crystal; symmetry; system; theory; work function Φ [eV]
BaSr8Ca4; I4/m; (100) slab, 14.8 Å film; DFT-r2SCAN; 2.59
Ca3WN3; P6_3/m; (0001) slab, 7.5 Å film; DFT-HSE06; 2.71